According to SCAN, InB$_{7}$P$_{6}$As$_{2}$ in P3m1 has a calculated band gap of 0.00 eV.
At the HSE12 level, the titanium zirconium ruthenium nitride Ti$_{2}$ZrRuN$_{4}$ in P$\bar{6}$m2 (at p = 3 GPa) shows a calculated band gap of 0.00 eV.
According to HSE06, the sodium barium cadmium phosphide NaBaCdP in P4/nmm has a calculated band gap of 0.00 eV.
At the HSE06 level, Ag5Li3 in P4/mmm shows a calculated band gap of 0.00 eV.
At the HSE06 level, orthorhombic perovskite potassium niobate (at p = 10 GPa) shows a calculated band gap of 3.22 eV.
According to r²SCAN+D3(BJ), the hafnium vanadium tin sulfide HfVSn$_{2}$S$_{8}$ in P3m1 has a calculated band gap of 0.00 eV.
At the LDA level, Mo$_{3}$SSe$_{5}$ in Cm shows a calculated band gap of 0.84 eV.
At the TASK level, COTe in R3m (under uniaxial strain of +2% in the [11$\bar{2}$0] direction) shows a calculated band gap of 4.07 eV.